| crystal | space group | system | functional | calculated gap between the highest occupied and lowest unoccupied levels [eV] |
|---|---|---|---|---|
| tetragonal ordered Ge0.8Si0.2 | I-4m2 | point defect P_Ge (site 1 of 5), 1-in-40 replacement | GGA-PBE | 0.000 |